Computed values

a free-standing (101) film of 6 cation layers cut from tetragonal (P42/nmc) HfO2, indexed on a 3.6 × 3.6 × 5.2 Å cell, bare, doped with 2 In for Hf and 1 O vacancy per 45 Å² cell, dopants in the second cation layer
functional: r2SCAN+rVV10
remark: not checked against measurements; the doped film is only metastable
solution energy (taking up bixbyite In2O3 and giving off monoclinic HfO2): 0.142 eV per In
change on doping in the vacuum-level step (face near the dopants minus far face): -0.92 eV